Simulation summary

PET-OMat-S (machine-learned potential) predicts that Al3Ti2W (space group Cmmm) has a formation energy of -0.29 eV/atom.

PBEsol gives V5Si (space group Cmmm) a formation energy of -0.28 eV/atom.

MACE-MPA-0 (machine-learned potential) gives V4Fe5Ge (space group P4/mmm) a formation energy of -0.14 eV/atom.

LDA gives BiGaSe2Te (space group P3m1) a formation energy of -0.30 eV/atom.

r2SCAN predicts that O4SbV (space group I41/a) has a formation energy of -2.02 eV/atom.

r2SCAN predicts that Al3As2InN2 (space group Cmm2) (remark: doubtful: it relaxed to a cell whose proportions differ from the given one's by over 8%) has a formation energy of -0.57 eV/atom.

SevenNet-0 (machine-learned potential) predicts that HfN8Nb6Zr (space group Fmmm) has a formation energy of -1.15 eV/atom.

r2SCAN gives CoGe2Ni3 (space group P3m1) (remark: doubtful: it includes the strain energy of another functional's geometry) a formation energy of -0.17 eV/atom.

BEEF-vdW predicts that Al2As3N3P4 (space group Amm2) has a formation energy of 0.17 eV/atom.

PET-MAD-S 1.6+D3(BJ) (machine-learned potential) predicts that CsTlCu2F4 (space group I222) has a formation energy of -1.78 eV/atom.

PBEsol gives BaEr2MnO5 (space group Immm) a formation energy of -2.83 eV/atom.

r²SCAN+D3(BJ) gives C22H2F10O2Se3 (space group P-1) (remark: doubtful: it includes the strain energy of another functional's geometry) a formation energy of -0.45 eV/atom.